Relaxed structures from a DFT study of Cu substituting for Sc at the coincidence interface of Al3Sc(111) with Ru(0001)

They can include metastable forms and reference structures, such as a clean host or a free molecule. Learned potentials proposed many of the starting structures, and made any amorphous part.

A slab (Al54CuRu52Sc17), relaxed in r2SCAN with the first 25 atoms held:
124
Lattice="8.6688 5.0049 0 -8.6688 5.0049 0 0 0 33.41" pbc="T T F"
Ru -1.451 5.388 12.631
Ru 0.715 7.212 12.631
Ru -1.948 8.176 12.631
Ru -0.724 2.643 12.686
Ru -3.372 3.462 12.69
Ru 3.98 3.913 12.686
Ru -5.941 4.21 12.686
Ru 1.166 4.573 12.726
Ru 6.014 5.797 12.69
Ru -3.962 6.317 12.726
Ru 3.343 6.512 12.69
Ru 0.112 9.886 12.726
Ru 1.995 1.92 12.762
Al 3.46 2.649 14.802
Al -2.259 2.723 14.794
Al 0.631 2.825 14.802
Al 4.817 5.203 14.794
Al -6.775 5.292 14.802
Al 3.427 7.845 14.794
Al -0.731 5.261 14.937
Al -2.418 7.616 14.937
Al 0.465 7.899 14.937
Sc -3.725 5.145 14.993
Sc 7.647 5.262 14.993
Sc 2.063 5.365 14.993
Cu 4.425 5.39 4.61
Ru -1.133 1.139 6.495
Ru 3.559 2.327 6.493
Ru 0.892 3.07 6.505
Ru -1.792 3.811 6.507
Ru 5.594 4.187 6.492
Ru -4.451 4.606 6.507
Ru 2.815 4.975 6.49
Ru -7.109 5.382 6.499
Ru 0.23 5.773 6.501
Ru -2.464 6.558 6.501
Ru 4.907 6.983 6.491
Ru 2.238 7.671 6.496
Ru -0.451 8.463 6.501
Ru 2 1.915 8.51
Ru -0.67 2.669 8.517
Ru -3.339 3.486 8.543
Ru 3.988 3.854 8.513
Ru -5.997 4.231 8.514
Ru 1.294 4.592 8.534
Ru -8.655 4.997 8.51
Ru -1.353 5.378 8.504
Ru 6.001 5.769 8.519
Ru -4.016 6.169 8.516
Ru 3.331 6.524 8.518
Ru 0.675 7.301 8.507
Ru -1.986 8.076 8.526
Ru -1.085 1.121 10.608
Ru 3.532 2.325 10.612
Ru 0.875 3.043 10.618
Ru -1.79 3.832 10.613
Ru 5.547 4.245 10.605
Ru -4.451 4.659 10.617
Ru 2.843 4.984 10.609
Ru -7.094 5.39 10.615
Ru 0.19 5.752 10.585
Ru -2.464 6.568 10.585
Ru 4.884 6.925 10.591
Ru 2.234 7.689 10.604
Ru -0.413 8.461 10.583
Al 0.551 1.098 17.282
Al -3.779 3.568 17.309
Sc -0.881 3.574 17.295
Al 1.999 3.585 17.283
Sc 4.859 3.588 17.294
Al -5.237 6.094 17.284
Al -2.32 6.083 17.318
Al 0.548 6.118 17.318
Al 3.453 6.114 17.31
Al 6.306 6.1 17.311
Al -0.917 8.583 17.318
Sc 2.002 8.62 17.294
Al -0.897 1.93 19.671
Sc 1.992 1.926 19.653
Al -5.235 4.427 19.671
Al -2.333 4.423 19.679
Al 0.549 4.429 19.665
Al 3.438 4.427 19.67
Al 6.315 4.421 19.68
Al -3.788 6.929 19.666
Sc -0.897 6.931 19.668
Al 1.992 6.944 19.68
Sc 4.881 6.931 19.665
Al 0.544 9.435 19.666
Al -2.344 2.76 22.04
Al 0.542 2.759 22.023
Al 3.434 2.767 22.023
Al -6.674 5.262 22.025
Sc -3.791 5.258 22.048
Al -0.904 5.262 22.027
Sc 1.996 5.269 22.047
Al 4.879 5.266 22.042
Sc 7.764 5.27 22.046
Al -2.344 7.772 22.025
Al 0.551 7.766 22.024
Al 3.437 7.767 22.039
Al 0.514 1.087 24.424
Sc -0.89 3.605 24.354
Al 1.993 3.628 24.419
Sc 4.876 3.584 24.353
Al -5.216 6.084 24.423
Al -2.368 6.081 24.423
Al 0.57 6.093 24.423
Al -0.908 8.635 24.419
Sc 1.977 8.611 24.354
Al -3.79 3.569 24.542
Al 3.457 6.116 24.541
Al 6.297 6.115 24.537
Sc 1.985 1.937 26.714
Sc -0.905 6.943 26.711
Al -0.866 1.858 26.776
Al 3.34 4.439 26.776
Al 6.407 4.443 26.773
Al -5.194 4.513 26.78
Al -2.39 4.51 26.779
Al 1.943 6.864 26.776
Al 0.529 4.435 26.887
Al -3.792 6.953 26.884
Al 0.549 9.439 26.885

A slab (Al54CuRu52Sc17), relaxed in r2SCAN with the first 25 atoms held:
124
Lattice="8.6688 5.0049 0 -8.6688 5.0049 0 0 0 33.41" pbc="T T F"
Ru -1.451 5.388 12.631
Ru 0.715 7.212 12.631
Ru -1.948 8.176 12.631
Ru -0.724 2.643 12.686
Ru -3.372 3.462 12.69
Ru 3.98 3.913 12.686
Ru -5.941 4.21 12.686
Ru 1.166 4.573 12.726
Ru 6.014 5.797 12.69
Ru -3.962 6.317 12.726
Ru 3.343 6.512 12.69
Ru 0.112 9.886 12.726
Ru 1.995 1.92 12.762
Al 3.46 2.649 14.802
Al -2.259 2.723 14.794
Al 0.631 2.825 14.802
Al 4.817 5.203 14.794
Al -6.775 5.292 14.802
Al 3.427 7.845 14.794
Al -0.731 5.261 14.937
Al -2.418 7.616 14.937
Al 0.465 7.899 14.937
Sc -3.725 5.145 14.993
Sc 7.647 5.262 14.993
Sc 2.063 5.365 14.993
Ru -1.111 1.146 6.504
Ru 3.548 2.309 6.502
Ru 0.882 3.063 6.5
Ru -1.789 3.835 6.504
Ru 5.548 4.231 6.504
Ru -4.45 4.615 6.504
Ru 2.883 4.992 6.504
Ru -7.11 5.382 6.501
Ru 0.207 5.763 6.5
Ru -2.446 6.548 6.5
Ru 4.886 6.921 6.505
Ru 2.226 7.692 6.505
Ru -0.44 8.454 6.5
Ru 1.996 1.917 8.514
Ru -0.672 2.674 8.518
Ru -3.346 3.463 8.524
Ru 3.986 3.85 8.519
Ru -5.994 4.233 8.518
Ru 1.317 4.597 8.515
Ru -1.353 5.377 8.508
Ru 6.005 5.769 8.523
Ru -4.012 6.17 8.516
Ru 3.328 6.527 8.523
Ru 0.674 7.296 8.508
Ru -2.001 8.094 8.507
Ru 0.014 9.999 8.515
Ru -1.085 1.122 10.613
Ru 3.532 2.323 10.616
Ru 0.875 3.05 10.616
Ru -1.798 3.833 10.609
Ru 5.548 4.246 10.609
Ru -4.444 4.657 10.614
Ru 2.842 4.984 10.613
Ru -7.094 5.39 10.617
Ru 0.193 5.746 10.581
Ru -2.459 6.573 10.581
Ru 4.884 6.925 10.596
Ru 2.233 7.689 10.608
Ru -0.419 8.456 10.58
Al 0.554 1.097 17.279
Al -3.779 3.567 17.305
Sc -0.881 3.572 17.298
Al 1.999 3.585 17.276
Sc 4.86 3.589 17.298
Al -5.238 6.094 17.279
Al -2.321 6.083 17.312
Al 0.547 6.119 17.316
Al 3.455 6.113 17.306
Al 6.306 6.099 17.304
Al -0.916 8.58 17.316
Sc 2.003 8.617 17.322
Sc 1.993 1.925 19.644
Al -0.894 1.929 19.666
Al -5.238 4.426 19.69
Al -2.335 4.42 19.676
Al 0.55 4.431 19.663
Al 3.438 4.429 19.666
Al 6.317 4.419 19.676
Al -3.79 6.93 19.663
Sc -0.898 6.931 19.662
Al 1.992 6.948 19.7
Sc 4.883 6.929 19.653
Al 0.55 9.433 19.687
Al 0.552 2.745 22.035
Al 3.43 2.744 22.037
Al -2.362 2.765 22.039
Sc 1.99 5.231 22.018
Sc -3.757 5.284 22.018
Al -0.887 5.276 22.042
Al 4.866 5.276 22.042
Sc 7.736 5.285 22.019
Al -2.327 7.771 22.04
Al -6.679 5.226 22.083
Al 0.579 7.788 22.085
Al 3.405 7.786 22.085
Al 0.569 1.027 24.415
Al -3.855 3.614 24.412
Sc -0.903 3.597 24.36
Sc 4.878 3.598 24.36
Al 1.987 3.658 24.423
Al -5.262 6.035 24.413
Al -2.394 6.071 24.425
Al 3.392 6.149 24.413
Al 6.367 6.072 24.424
Al 0.586 6.152 24.415
Al -0.83 8.618 24.412
Cu 2.009 8.579 24.371
Sc 1.987 1.987 26.722
Sc -0.946 6.915 26.723
Sc 4.923 6.915 26.724
Al -0.877 1.907 26.84
Al -5.277 4.413 26.767
Al -2.383 4.436 26.836
Al 6.357 4.433 26.84
Al 0.559 4.472 26.836
Al 3.41 4.474 26.832
Al -3.813 6.906 26.838
Al 1.988 6.985 26.775
Al 0.587 9.42 26.768

A slab (Al54CuRu52Sc17), relaxed in r2SCAN with the first 25 atoms held:
124
Lattice="8.6688 5.0049 0 -8.6688 5.0049 0 0 0 33.41" pbc="T T F"
Ru -1.451 5.388 12.631
Ru 0.715 7.212 12.631
Ru -1.948 8.176 12.631
Ru -0.724 2.643 12.686
Ru -3.372 3.462 12.69
Ru 3.98 3.913 12.686
Ru -5.941 4.21 12.686
Ru 1.166 4.573 12.726
Ru 6.014 5.797 12.69
Ru -3.962 6.317 12.726
Ru 3.343 6.512 12.69
Ru 0.112 9.886 12.726
Ru 1.995 1.92 12.762
Al 3.46 2.649 14.802
Al -2.259 2.723 14.794
Al 0.631 2.825 14.802
Al 4.817 5.203 14.794
Al -6.775 5.292 14.802
Al 3.427 7.845 14.794
Al -0.731 5.261 14.937
Al -2.418 7.616 14.937
Al 0.465 7.899 14.937
Sc -3.725 5.145 14.993
Sc 7.647 5.262 14.993
Sc 2.063 5.365 14.993
Cu -1.996 8.086 4.694
Ru -1.111 1.129 6.498
Ru 3.559 2.32 6.497
Ru 0.882 3.062 6.496
Ru -1.8 3.851 6.505
Ru 5.467 4.309 6.487
Ru -4.435 4.651 6.507
Ru 2.901 4.993 6.505
Ru -7.117 5.363 6.502
Ru 0.196 5.771 6.493
Ru -2.48 6.429 6.482
Ru 4.911 6.895 6.508
Ru 2.189 7.683 6.507
Ru -0.322 8.49 6.481
Ru 1.996 1.922 8.512
Ru -0.668 2.671 8.515
Ru -3.349 3.461 8.525
Ru 3.975 3.849 8.53
Ru -5.991 4.23 8.519
Ru 1.31 4.595 8.512
Ru -8.65 5.005 8.526
Ru -1.346 5.368 8.518
Ru 6.011 5.778 8.534
Ru -4.023 6.172 8.527
Ru 3.33 6.531 8.525
Ru 0.677 7.285 8.518
Ru -2 8.09 8.475
Ru -1.083 1.123 10.616
Ru 3.531 2.323 10.62
Ru 0.874 3.049 10.62
Ru -1.798 3.828 10.609
Ru 5.552 4.244 10.601
Ru -4.443 4.654 10.615
Ru 2.837 4.986 10.613
Ru -7.09 5.391 10.616
Ru 0.193 5.743 10.585
Ru -2.46 6.576 10.573
Ru 4.881 6.925 10.597
Ru 2.235 7.691 10.61
Ru -0.423 8.453 10.572
Al 0.551 1.097 17.283
Al -3.779 3.567 17.309
Sc -0.881 3.573 17.294
Al 1.999 3.585 17.283
Sc 4.859 3.588 17.294
Al -5.237 6.094 17.284
Al -2.321 6.083 17.318
Al 0.548 6.118 17.318
Al 3.454 6.113 17.311
Al 6.305 6.099 17.311
Al -0.917 8.583 17.319
Sc 2.002 8.619 17.293
Al -0.897 1.929 19.67
Sc 1.992 1.926 19.653
Al -5.235 4.427 19.67
Al -2.334 4.422 19.679
Al 0.549 4.429 19.665
Al 3.438 4.426 19.67
Al 6.315 4.421 19.68
Al -3.788 6.929 19.666
Sc -0.898 6.93 19.668
Al 1.992 6.944 19.68
Sc 4.881 6.93 19.666
Al 0.544 9.434 19.666
Al -2.344 2.76 22.04
Al 0.541 2.758 22.023
Al 3.433 2.766 22.023
Al -6.675 5.262 22.024
Sc -3.792 5.257 22.049
Al -0.904 5.261 22.027
Sc 1.996 5.268 22.047
Al 4.878 5.265 22.041
Sc 7.763 5.27 22.047
Al -2.344 7.772 22.025
Al 0.55 7.765 22.024
Al 3.436 7.767 22.038
Al 0.514 1.086 24.426
Sc -0.891 3.604 24.352
Al 1.992 3.627 24.421
Sc 4.876 3.584 24.351
Al -5.217 6.083 24.425
Al -2.369 6.081 24.425
Al 0.569 6.092 24.425
Al -0.909 8.634 24.422
Sc 1.976 8.611 24.351
Al -3.79 3.568 24.543
Al 3.457 6.116 24.543
Al 6.295 6.114 24.538
Sc 1.984 1.936 26.717
Sc -0.905 6.942 26.715
Al -0.867 1.859 26.776
Al 3.342 4.438 26.776
Al 6.404 4.442 26.774
Al -5.196 4.51 26.779
Al -2.39 4.508 26.778
Al 1.943 6.865 26.776
Al 0.528 4.434 26.887
Al -3.793 6.953 26.884
Al 0.549 9.438 26.885
